Calculated properties

At the LAK on r2SCAN geometries level, a Ga atom (bonded to 4 O at 1.81 to 1.91 Å) (the highest in coupling of 3 such) in amorphous InGaZnO4 of low density (4.75 g/cm³) (defect-free, quenched sample 6) (remark: such values missed their lab check; a learned potential made the glass) shows a NQCC C_Q for Ga-71 of 17.8 MHz.